First-principles data

r2SCAN run on cubic BAs, H-for-As substitution (H(As)), charge state -1, 1 unpaired electron, off-center H finished: d(H–As) for the 2nd–3rd closest As neighboring H or its starting site = 2.69 angstrom, H–As stretching force constant for the 2nd to 3rd nearest As atoms among the neighbors of H and of its initial site = 1.0 eV/Å², H–B distance (4th nearest B among the neighbors of H and of its original site) = 2.69 angstrom, H–B bond-stretching force constant (4th closest B atom among the neighbours of H and of its original site) = 0.4 eV/Å²